Within r2SCAN with HSE06 band edges, Ba vacancy in Ba2TiOF6 [Cc] (site 4a at 0 0.12 0, in the growth that favours it most) (remark: further charges may be stable) is found to have a formation energy with Fermi level in mid gap of 2.85 eV.
the NdCr₄Al₈ (110) surface [I4/mmm, No. 139] (outermost layer 2 Al, subsurface 2 Al and 2 Cr) was studied in DFT (r2SCAN), where its work function equals 4.14 eV.
As measured, Mg5(BO3)3F (Pnma) has a density of 3.1 g/cm³ (calculated from X-ray cell, X-ray diffraction). Within DFT (r2SCAN), Mg₅(BO₃)₃F [Pnma, No. 62] is found to have an energy above hull of 0.0 meV/atom, a cohesive energy of 5.95 eV/atom and a density of 3.12 g/cm³.
The (010) surface of CuScSnSeS2 [Cmcm] (ending in Sn over 2 S, from the bulk band edges) was studied in hybrid DFT (HSE06), where its ionization energy equals 4.77 eV.
A N substitutional on O (NO) in BTO [C222₁, No. 20] (Wyckoff position 8c at (0.25, 0.08, 0.08)) was studied in r2SCAN with HSE06 band edges (remark: further charges may be stable), where its transition level above valence band (+3/+2) equals 1.12 eV, its transition level below conduction band (+3/+2) equals 2.48 eV, its transition level above valence band (+2/-1) equals 1.45 eV and its transition level below conduction band (+2/-1) equals 2.15 eV.
Within r2SCAN with HSE06 band edges, an O substitutional on P (OP) in BeGeP₂ [I4̄2d, No. 122] (under the most favorable growth conditions for the defect) is found to have a formation energy with Fermi level in mid gap of 3.53 eV.
Within DFT (r2SCAN), the B35 CoSn (0001) surface (outermost layer 2 Sn, subsurface Co₃Sn) is found to have a work function of 4.45 eV.
the Rb₂AgVS₄ (001) surface [Fddd, No. 70] (outermost layer Rb, subsurface 2 S) was studied in r2SCAN+rVV10, where its surface energy equals 0.22 J/m2.